Calculated properties

MgAg5Al2 (Fmm2)
functional: G0W0@r2SCAN
lifetime of electrons at 2 eV by G0W0: 15.8 fs
inelastic mean free path of electrons at 2 eV by G0W0: 15.0 nm
inelastic mean free path of electrons at 5 eV by G0W0: 3.2 nm
lifetime of holes at 2 eV by G0W0: 11.4 fs
inelastic mean free path of holes at 2 eV by G0W0: 9.2 nm